Calculated properties

rhombohedral CaMn(CO$_3$)$_2$ (space group R$\bar{3}$)
functional: r2SCAN+U
mass per unit volume: 3.18 g/cc
formation energy with respect to competing phases: -1 meV per atom
experiment: density = 3.12 g/cm³ (kutnohorite)

trigonal Ge$_2$MoCl$_7$ (space group P3)
functional: r2SCAN+D4
volume: 29 Å³ per atom